Computed values

α-cristobalite SiO2(101) surface with 4.9 single silanol groups per nm², band of the Si-O stretch of OH bonded to Si (mixed with the bend of OH bonded to Si; motion of the slab's own bonds; the higher in wavenumber of 2 such; 2 modes per cell) at the reacting site after the step O-H* + Hf(MeCp)2Me(OMe) → O-Hf(MeCp)2Me* + MeOH, 1.6 nm² supercell by PBEsol (remark: not checked against measurements; the product may have lower forms; rough, from few k-points) => infrared intensity per cell, sum of the two in-plane polarizations 140 km/mol